Simulation summary

[r2SCAN] boron phosphide in #216, cleavage fracture on (111) planes, split across an interplanar gap of 1.96 Å, exposing boron on one face and phosphorus on the opposite face: areal density of broken bonds = 11.2 per nm², longitudinal stiffness coefficient C_nnnn along the plane normal n = 433 GPa